DFT (PBEsol) run on Nb6As5P (space group C2), Ge substituting for As (site 1 of 3), 1 in 15 finished: ΔE_sub = 0.90 eV